Ta (Im-3m, cubic), Mg randomly substituted for Ta, N_defects/N_sites = 3.0/100 | PBEsol | typical distance from Mg to the nearest Mg: 4.72 Å | typical distance from Mg to the nearest Ta: 2.89 Å | typical distance from Ta to the nearest Ta: 2.81 Å